LiNaPb2Br4Cl2 in P1 / DFT-PBEsol / ΔE<sub>mix</sub> vs. R3 LiNaPb<sub>2</sub>Cl<sub>6</sub> and R3 LiNaPb<sub>2</sub>Br<sub>6</sub> 5.032 meV/atom / reciprocal of the direction-averaged inverse hole effective mass 1.327 m_0